Simulation summary

WTiO4 (space group I41md), (110) slab, t_film = 9.5 Å
functional: HSE12
DOS near E_F (about ±0.2 eV): 0.247 states/eV per atom

Pd4Cu5 (space group I4/mmm), (110) slab, t_film = 22.6 Å
functional: HSE06 hybrid DFT
remark: doubtful: it includes the strain energy of another functional's geometry
E_surf: 1.37 J m⁻²

FePt3Ga (space group C2/c)
functional: SevenNet-0 (machine-learned potential)
compression modulus: 196 GPa

Pt7Pd2 (space group P-31m), (0001) surface, 20.3 Å film
functional: r2SCAN meta-GGA
mean nearest-neighbour (NN) spacing: 2.765 Å
z_max − z_min of the slab's atomic positions: 18.16 Å
minimum distance between any two atoms: 2.760 Å

RuW3Ni2Cu2Al8 (space group Fmmm)
functional: DFT (PBEsol)
polycrystalline transverse sound velocity: 2.714 km/s
θ_D from the mean sound velocity: 380.5 K

Sc3Ni7P4 (space group C2/m), Mn substituting for Ni (site 2 of 4), 1 in 14
functional: HSE06 hybrid DFT
remark: doubtful: the cells may be in different spin or electronic states, so their differences needn't come from the stated change
DOS near E_F (about ±0.4 eV): 0.236 states/eV per atom

VRuNiGa (space group I-4m2)
functional: rev-vdW-DF2
DOS near E_F (about ±0.4 eV): 0.794 states/eV per atom

niobium oxide arsenate (space group P4/n), (100) slab, t_film = 6.6 Å
functional: DFT (PBEsol)
electron affinity (EA): 5.29 eV